Computed values

- SiO2 on Si0.75Ge0.25(001) strained to Si, Si dangling bond (backed by two Si and one Ge, a centre of the Pb family) near the interface, 0.9 Å into the Si0.75Ge0.25 from interface 1, total charge 0, reaction: Si• + H2S → Si-SH + H: LC-ωPBE + transition-state theory with a kT/h prefactor (remark: one path at one site in one model; the bonds that change differ from those named; the released atom ends up bonded, not free; an end point may not be fully relaxed; not checked against measurements) log10 of the zero-point-corrected forward rate per second (at 125 °C) 5.0, log10 of the zero-point-corrected forward rate per second (at 400 °C) 8.5, log10 of the zero-point-corrected reverse rate per second (at 125 °C) -0.9, log10 of the zero-point-corrected reverse rate per second (at 400 °C) 4.9
- a Si dangling bond (backed by two Si and one O) near the interface of La-doped HfO2/SiO2 on Si(001), 0.5 Å into the Si from interface 1, the upper (001) face of Si against SiO2, total charge 0, reaction: Si-H → bare Si + H in a nearby bond: HISS + transition-state theory with a kT/h prefactor (remark: one path at one site in one model; the same calculation in HSE06 missed its lab check) log10 of the zero-point-corrected forward rate per second (at 125 °C) -26.8, log10 of the zero-point-corrected forward rate per second (at 400 °C) -10.3, log10 of the zero-point-corrected reverse rate per second (at 125 °C) 4.7, log10 of the zero-point-corrected reverse rate per second (at 400 °C) 8.3
- N(Si)2 dangling-bond defect near the interfaces of Si₃N₄ with the polar faces of Al₀.₂₅Ga₀.₇₅N, 2.4 Å into the amorphous Si3N4 from interface 2, the N face, (000-1), of Al0.25Ga0.75N against Si3N4, total charge 0, reaction: N-H + H′2 → N-H′ + HH′: r²SCAN + transition-state theory with a kT/h prefactor (remark: one path at one site in one model; an end point may not be fully relaxed; more than one step, with one saddle converged; not checked against measurements) log10 of the zero-point-corrected forward rate per second (at 125 °C) -1.4, log10 of the zero-point-corrected forward rate per second (at 400 °C) 4.6
- N3≡Ga• dangling bond near the HfO₂/GaN(0001) interface, 0.7 Å into the GaN from interface 1, the Ga face, (0001), of GaN against HfO2, total charge 0, reaction: Ga• + HF → Ga-F + H: HISS + transition-state theory with a kT/h prefactor (remark: one path at one site in one model; the released atom ends up bonded, not free; not checked against measurements) log10 of the zero-point-corrected forward rate per second (at 125 °C) 5.2, log10 of the zero-point-corrected forward rate per second (at 400 °C) 8.6
- O vacancy close to the GaAs(110)/HfO₂ interface, 0.0 Å into the GaAs from interface 1, the upper (110) face of GaAs against HfO2, total charge +1, reaction: H in the O vacancy → the vacancy + H on a nearby anion: r²SCAN + transition-state theory with a kT/h prefactor (remark: one path at one site in one model; not checked against measurements) log10 of the zero-point-corrected forward rate per second (at 125 °C) -5.7, log10 of the zero-point-corrected forward rate per second (at 400 °C) 2.1, log10 of the zero-point-corrected reverse rate per second (at 125 °C) 8.2, log10 of the zero-point-corrected reverse rate per second (at 400 °C) 10.3
- an O vacancy near the interface of amorphous HfO2 on amorphous SiO2, 0.6 Å into the amorphous HfO2 from interface 2, total charge 0, reaction: the O vacancy + H2 → 2 H on its cations: RPBE + transition-state theory with a kT/h prefactor (remark: one path at one site in one model; not checked against measurements) log10 of the zero-point-corrected forward rate per second (at 125 °C) 9.9, log10 of the zero-point-corrected forward rate per second (at 400 °C) 11.4, log10 of the zero-point-corrected reverse rate per second (at 125 °C) -9.0, log10 of the zero-point-corrected reverse rate per second (at 400 °C) 0.2
- O vacancy close to the Al₀.₂₅Ga₀.₇₅N(0001)/Al₂O₃ interface, 4.7 Å into the amorphous Al2O3 from interface 2, the N face, (000-1), of Al0.25Ga0.75N against Al2O3, total charge +1, reaction: H in the O vacancy → the vacancy + H on a nearby anion: HSE06 + transition-state theory with a kT/h prefactor (remark: one path at one site in one model; not checked against measurements) log10 of the zero-point-corrected forward rate per second (at 125 °C) -26.3, log10 of the zero-point-corrected forward rate per second (at 400 °C) -10.0, log10 of the zero-point-corrected reverse rate per second (at 125 °C) 10.4, log10 of the zero-point-corrected reverse rate per second (at 400 °C) 11.7
- O vacancy near the interface of SiO₂ on polar 4H-SiC surfaces, 1.2 Å into the amorphous SiO2 from interface 2, the C face, (000-1), of 4H-SiC against SiO2, total charge 0, reaction: among the atoms of Si-Si + H2, a step that breaks H-H and forms Si-H and Si-H: HISS + transition-state theory with a kT/h prefactor (remark: one path at one site in one model; a more direct path may be much lower; not checked against measurements) log10 of the zero-point-corrected forward rate per second (at 125 °C) 1.9, log10 of the zero-point-corrected forward rate per second (at 400 °C) 6.7, log10 of the zero-point-corrected reverse rate per second (at 125 °C) -25.2, log10 of the zero-point-corrected reverse rate per second (at 400 °C) -9.4
- intact Hf–O bond close to the HfO₂/InP(001) interface with In termination, 3.0 Å into the amorphous HfO2 from interface 1, the upper cation-terminated (001) face of InP against HfO2, total charge 0, reaction: Hf-O + H2 → Hf-H + H-O: r²SCAN+rVV10 + transition-state theory with a kT/h prefactor (remark: one path at one site in one model; the bonds that change differ from those named; not checked against measurements) log10 of the zero-point-corrected forward rate per second (at 125 °C) 6.6, log10 of the zero-point-corrected forward rate per second (at 400 °C) 9.4, log10 of the zero-point-corrected reverse rate per second (at 125 °C) 9.2, log10 of the zero-point-corrected reverse rate per second (at 400 °C) 10.9
- Ge dangling bond, two Ge and one Si backbonds, near the SiO₂/Si₀.₂₅Ge₀.₇₅(001) interface with relaxed Si₀.₂₅Ge₀.₇₅, 0.5 Å into the Si0.25Ge0.75 from interface 2, total charge 0, reaction: Ge-H → bare Ge + H in a nearby bond: HSE06 + transition-state theory with a kT/h prefactor (remark: one path at one site in one model; more than one step, with one saddle converged; this method missed its lab check) log10 of the zero-point-corrected forward rate per second (at 125 °C) -13.1, log10 of the zero-point-corrected forward rate per second (at 400 °C) -2.3, log10 of the zero-point-corrected reverse rate per second (at 125 °C) 4.4, log10 of the zero-point-corrected reverse rate per second (at 400 °C) 8.1
- non-defective O atom near the HfO₂/Si(001) interface, 0.0 Å into the Si from interface 1, the upper (001) face of Si against HfO2, total charge +1, reaction: H in a bond of the channel → H on the interface's O: HISS + transition-state theory with a kT/h prefactor (remark: one path at one site in one model; an end point may not be fully relaxed; the path dips below its start; not checked against measurements) log10 of the zero-point-corrected forward rate per second (at 125 °C) -9.4, log10 of the zero-point-corrected forward rate per second (at 400 °C) -0.1